Calculated properties

RPBE gives Cu self-diffusion along the Σ7 (111) twist grain boundary in fcc Cu (remark: the same calculation in r2SCAN missed its lab check) a Q along [3-2-1] (formation + migration) of 1.21 eV, a Q along [14-5] (formation + migration) of 1.21 eV and an activation energy in the easiest direction minus the bulk value of -0.48 eV.
r2SCAN-D4//ωB97X-D3(BJ) gives the gas-phase dissociative ionization e⁻ + Ga(SiMe3)Cl2 → Ga(SiMe3)Cl + Cl⁺ + 2 e⁻ (remark: not checked against measurements) a thermodynamic threshold energy at 0 K of 17.33 eV.
HISS gives a substitutional gallium impurity at the phosphorus site (GaP) in InP (μ_tot(q = +2) = 2 μB, μ_tot(q = +1) = 3 μB) (remark: one charge is never the lowest (negative U); the same atoms are lower as another defect; the spin is unsure; such barriers missed their lab check, and real ones can be far lower) a classical barrier for hole capture at charge state +1 (configuration-coordinate diagram) of 0.06 eV.
r2SCAN+rVV10 gives the etch step (*O)SiF3 + ClF3(g) → *OClF2 + SiF4(g) (ClF3 breaking the last Si-O back bond; once the site has reacted with 1 HF) on amorphous SiO2 with 4.1 F per nm² (at the Si that starts bonded to F at 1.56, F at 1.57, F at 1.57 and O at 1.61 Å, whose 1.61 Å bond breaks, 1.45 nm² cell) (remark: one patch of a glass that a learned potential made; one site of one small amorphous model; other bonds change too; the surface is metastable, as it has a lower form) a ΔE_ZPE (separated reactants → separated products) of 0.00 eV.
transition-state theory with Eckart tunneling on CCSD(T)//ωB97X-D3(BJ) gives gas-phase abstraction from IrCl(CO)3 by atomic hydrogen to form Ir(CO)3 and HCl (remark: not checked against measurements; overstated, as the saddle lies below the reactants; strong spin-orbit coupling is left out; its basis overbinds saddles with such heavy atoms, so the barrier is probably too low) a log₁₀[k_∞(100 °C)/(cm³ molec⁻¹ s⁻¹)] of -8.7, a log₁₀[k_∞(200 °C)/(cm³ molec⁻¹ s⁻¹)] of -8.8, a log₁₀[k_∞(300 °C)/(cm³ molec⁻¹ s⁻¹)] of -9.0 and a log₁₀[k_∞(400 °C)/(cm³ molec⁻¹ s⁻¹)] of -9.2.
HISS predicts that F on O's site in amorphous Ga-Zn oxide (Ga:Zn = 2:1) (at an O site originally bonded to Ga at 1.86 Å, Ga at 1.92 Å, Ga at 2.02 Å) (remark: a learned potential made the glass; not checked against measurements; one site in one model) has a (+1/-1) defect level below the bottom of the conduction band of 0.29 eV.
PBEsol ΔSCF on r2SCAN+rVV10 geometries predicts that a surface Al atom (bonded to 6 Ru and 3 Al, and to O of the adsorbate; 0.1 Å above the adsorbate-free surface's top heavy atom) beside intact adsorbed SO2 on clean (110) surface of RuAl (areal coverage of 1.00 per square nanometer) (remark: its lab check passed, but had no case like this; its calibration, in a metal, may not carry over) has a BE(Al 2p3/2) relative to the Fermi edge with single-line experimental calibration of 72.32 eV.
DFT-PBEsol gives Zn and Hf co-doped wurtzite AlN (16.7% and 16.7% of cation sites, respectively) ((0001) growth plane, +3% biaxial strain, disorder represented by a single quasi-random Al32Zn8Hf8N48 supercell) (remark: the same calculation in r2SCAN+rVV10 missed its lab check) a thickness coupling coefficient kt² of 29.0 %.
DFT-PBEsol gives wurtzite Al0.75Sc0.25N with In on 2.08% of the cation sites (stress-free, one quasi-random Al35Sc12InN48 cell) a static k value perpendicular to the c-axis at fixed strain of 9.67 and a static relative permittivity ε_r along c at constant strain of 12.75.
scalar-relativistic LDA predicts that an isolated neutral C–Zr atom pair (lowest-energy state found, zero impact parameter, as a function of c.m. collision energy) (remark: not checked against measurements) has a r_min at 1000 eV of 0.3963 Å and a r_min at 3000 eV of 0.2511 Å.
HSE06 on r2SCAN geometries gives the gallium vacancy at the mixed (a+c) threading dislocation in GaN [P6_3mc] (Burgers vector b = 1/3⟨11-23⟩, ξ ∥ [0001], glide plane (1-100), most stable core structure found, defect spacing of 10.4 Å along the dislocation line) (remark: not checked against measurements; a neighbour fills the vacancy at the core or in the bulk) a charge transition level ε(-2/-3) in the bulk, relative to the VBM of 2.27 eV.
r2SCAN+rVV10 predicts that the reaction Si-H* + Ru(PhEt)(Et-chd) → Si-Ru(PhEt)(Et-chd·H)* (Ru(PhEt)(Et-chd) = (1-ethyl-1,4-cyclohexadiene)(ethylbenzene)ruthenium) on Si(100)-2×1:H, with a single H on every dimer atom (1.18 nm² of surface per supercell) (remark: crowded by its periodic images) has a d_TS(H–C) of the bond formed in the reaction of 1.14 Å, a d_TS(Ru–Si) of the bond formed in the reaction of 3.92 Å, a d_TS(Si–H) of the bond cleaved in the reaction of 3.05 Å and a lower bound on the imaginary frequency of the transition state of 181 cm⁻¹.
r2SCAN+rVV10 predicts that rhenium cluster (n = 6) on a monolayer WSe2 support (most stable of the structures adsorbed flat) has a d_min(Re-Re) in the cluster of 2.26 Å, a shortest interatomic distance to Se in the surface of 2.44 Å, a Bader charge transfer from the cluster to the support (positive when the cluster loses electrons) of 0.78 e, a μ_spin(cluster), Hirshfeld of 2.4 Bohr magnetons and a binding energy of the cluster to the surface, relative to the free cluster in the same frozen geometry (positive if bound) of 3.94 eV.
RPBE predicts that an adsorbed In monomer on clean θ-TaN(0001) (Ta-terminated) (unreacted with the surface) (remark: the same calculation in r2SCAN+rVV10 missed its lab check) has an energy released on adsorbing a free atom from vacuum (positive if exothermic) of 2.65 eV.
LAK on r2SCAN geometries gives an O atom (bonded to 1 In, 1 Ga and 1 Zn; 2.97 Å from the defect) at an O vacancy holding one H (charge +1; as H on metal; the missing O was bonded to 1 In, 1 Ga and 2 Zn; nearest metals Zn at 2.0 Å, Zn at 2.0 Å, In at 2.2 Å, Ga at 2.5 Å and Zn at 3.4 Å) in non-crystalline In–Ga–Zn oxide with [In]:[Ga]:[Zn] = 1:1:2 (remark: such values missed their lab check; a learned potential made the glass) a ¹⁷O C_Q of 5.48 MHz.
LDA on r2SCAN+rVV10 geometries gives a free-standing Hf0.5Zr0.5O2 slab (parent phase: polar orthorhombic Pca21, orientation: (111), cation layers: 5) (P along c, Hf and Zr ordered on alternate planes, adsorption of 1 × (Cl⁻ on the positive side, H⁺ on the negative side) per 45 Å²) (remark: not checked against measurements; sensitive to the arrangement of H) a vacuum level (VL) offset of the +P face with respect to the −P face of 1.34 eV.
B3LYP-D4/C-PCM predicts that the second transition state in the aqueous cleavage of the Ge-H bond of Ge(SiH3)(OH)2-H (a cluster model of SiGe) by HF2⁻ (3 further explicit waters, etchant at 1 mol/L, associative path; at this point: Ge-H breaks and H transfer) has a Ge–H_LG distance (LG: leaving group) of 1.917 Å and an imaginary frequency magnitude of 423 cm⁻¹.
r2SCAN+rVV10 predicts that antipolar orthorhombic (Pbca) HfO2 with Al on 6.25% of the cation sites and compensating vacancies on 1.56% of the O sites, with the dopants filling adjacent cation planes in turn, normal to the polar phase's b axis (supercell of Hf30Al2O63, σ_ij = 0 for all components) has a cell volume per cation of 32.47 Å³.
ωB97X-D3(BJ) gives the gas-phase protolysis Ir(MeCp)(chd) + HCOOH → Ir(HCOO)(chd) + MeCpH (MeCpH: 1-methylcyclopentadiene, chd: 1,3-cyclohexadiene) a reacting Ir-C bond length in reactant 1 of 2.18 Å, a Mayer bond order of the reacting Ir-C bond in the first reactant of 2.12, an Ir Hirshfeld charge (first reactant) of 0.15 e, a r(H-O) for the reacting bond of reactant 2 of 0.97 Å and a Mayer bond order of the reacting H-O bond in the second reactant of 0.95.
DFT-r2SCAN predicts that interstitial hydrogen (H(i)) in cubic Sc2O3 [Ia-3] (charge +1, C1 symmetry, atom: the defect's H, with 1 O and 1 Sc as neighbours) has an Einstein wavenumber ν̃_E in the stiffest direction with the remaining atoms held fixed of 2986 cm⁻¹, a ν̃_E (intermediate-stiffness axis, all other atoms fixed) of 1073 cm⁻¹ and an Einstein wavenumber along the softest principal axis (all other atoms fixed) of 854 cm⁻¹.
r2SCAN+rVV10 predicts that a free-standing (010) slab of monoclinic (P21/c) HfO2 with 6 cation layers (NH groups replacing surface oxygen one for one, 1 per 26 Å² on each face) (remark: not checked against measurements) has a layer-averaged cation Bader charge (cation layer 1 from the surface, mean of top and bottom) of 2.57 e, a layer-averaged cation Bader charge (cation layer 2 from the surface, mean of top and bottom) of 2.64 e and a layer-averaged cation Bader charge (cation layer 3 from the surface, mean of top and bottom) of 2.65 e.
r2SCAN-D4//PBE0-D3(BJ) predicts that the gas-phase reaction Hf(NHMe)(NMe2)3 → Hf(NMe2)3 + NHMe (remark: not checked against measurements) has a BDE at 298 K of 385.2 kJ mol⁻¹.
HSE06 on r2SCAN geometries gives a Zn atom (bonded to 5 O at 1.95 to 2.38 Å) in amorphous In-Zn oxide (In:Zn = 1:5) (defect-free, quenched sample 1) (remark: such values missed their lab check; a learned potential made the glass) a ⁶⁷Zn C_Q of 23.5 MHz.
RPBE//rev-vdW-DF2 gives CCHCCHCHO adsorbed on Ru(0001) (remark: the same calculation in rev-vdW-DF2 missed its lab check) an energy of formation from CH4(g), H2O(g) and H2(g) of 6.73 eV.
optB88-vdW on rev-vdW-DF2 geometries gives an ordered monolayer of the phosphonic acid C12H11O3P (R-PO(OH)2 → RPO3H* + ½ H2, R = biphenyl-4-yl) on bare TiN(100) (3.74 molecules per nm², 1 per cell) (remark: not checked against measurements) a reaction energy per molecule relative to the uncoated surface and gas-phase molecules (negative = favorable) of -4.19 eV.
DFT-r2SCAN predicts that the hcp Ru(0001) / RhAl(110) (CsCl type) junction (ordered bottom → top, 15:8 lateral supercell, strained ≤1.9%, close-packed directions in parallel) (remark: an idealized interface) has an interlayer distance, lower Ru to upper RhAl of 2.28 Å, a shortest Ru-Al distance between the lower Ru and the upper RhAl of 2.58 Å and a shortest Ru-Rh distance between the lower Ru and the upper RhAl of 2.67 Å.
DFT-r2SCAN gives the interphase boundary between the (110) faces of bcc tantalum and CsCl-structure NiAl (listed from the bottom up, matched at 6:4 surface cells, each crystal's close-packed rows turned from the last one's by 16°) (remark: this method missed its lab check; an idealized interface) a work of adhesion between lower Ta and upper NiAl of 3.87 J/m².
PBEsol + Boltzmann transport gives ZrNi2Si2 [I4/mmm] (remark: the same calculation in r2SCAN missed its lab check) an electron-phonon resistivity at 673 K along [100] of 37.4 μΩ·cm, an electron-phonon resistivity at 673 K along [001] of 21.0 μΩ·cm and a direction-averaged phonon-limited resistivity at 673 K of 29.7 μΩ·cm.
ωB97M-V//ωB97X-D3(BJ) gives the gas-phase dissociation Ru(chd)(CO) → Ru(chd) + CO (chd: 1,3-cyclohexadiene) (remark: not checked against measurements; far from the other functionals) a BDE(0 K) of 2.11 eV.
DFT-r2SCAN predicts that a Zn atom (neighbours O at 1.94, 2.06 and 2.08 Å; H at 1.63 Å; nearest metal In at 3.13 Å; 1.63 Å from the defect) at interstitial H (charge -1; as H on metal; nearest metals Zn at 1.6 Å, In at 1.9 Å, In at 2.4 Å, In at 3.1 Å and In at 3.2 Å) in amorphous In-Ga-Zn oxide (In:Ga:Zn = 4:2:3) (remark: not checked against measurements; a learned potential made the glass; usually not the lowest form at this charge; includes a lasting rearrangement of the glass; without the cell's charged background, about 0.2 eV higher per unit of positive charge; with the core hole its sign may differ) has an initial-state Zn 1s core-level binding energy shift relative to the Zn average in the defect-free film of 0.45 eV and a Zn 1s binding energy shift in the initial-state approximation, relative to the same atom without the defect of 0.56 eV.
HSE06 on r2SCAN geometries gives an O atom (bonded to 1 In, 1 Ga and 2 Zn; 3.48 Å from the defect) at interstitial H (charge +1; as a hydroxyl; nearest metals Ga at 2.4 Å, In at 2.5 Å, In at 2.7 Å, In at 2.9 Å and In at 3.0 Å) in amorphous InGaZnO4 (remark: such values missed their lab check; a learned potential made the glass) a ¹⁷O C_Q of 3.28 MHz.
DFT-HSE06 gives an O vacancy near the interface of amorphous HfO2 on amorphous InGaZnO4 (0.7 Å into the amorphous HfO2 from interface 2, at a site bonded to 2 Hf + 1 Zn) (remark: one site in one model) a M_tot (spin) for charge state +2 of 0.00 Bohr magnetons and a d_min(Zn-Hf) across the vacancy, q = +2 of 3.64 Å.